crystal; space group; system; theory; remark; change in fault energy per 1% of sites, estimated for a dilute random solid solution [mJ/m²]
Cu; Fm-3m, cubic; chlorine replacing copper at the intrinsic stacking fault on the (111) plane; r²SCAN; this method missed its lab check; -10.1
Ru; Fm-3m, cubic; Te replacing Ru at the coherent twin interface with (111) twin plane; r²SCAN; "this method missed its lab check; the reference site may not be converged"; 25.3